Calculated properties

crystal & symmetry & system & functional & theoretical band gap [eV] \\
\hline
Zr$_{5}$Rh$_{4}$Cu & P4/mmm & - & HISS & 0.00 \\
CaSn$_{2}$Bi$_{2}$ (001) & Cmcm & 4.6 Å thick film & HSE06 hybrid DFT & 0.00 \\
Ba4SrAu & P21/m & - & DFT-LDA & 0.00 \\
HgPH$_{3}$ & P2$_{1}$/m & - & HISS+SOC & 2.26 \\
LaCuO3 & P21/c & (100) surface, 12.8 Å film & r2SCAN+D4 & 1.36 \\
Ta$_{2}$Re$_{5}$ & C2/m & - & HISS+SOC & 0.00 \\
ZrNb4Mn5 & P4/mmm & (101) surface, 9.0 Å film & HSE06 hybrid DFT & 0.00 \\
Al4NP3 & R3m & (11-20) surface, 3.7 Å film & HISS & 3.39 \\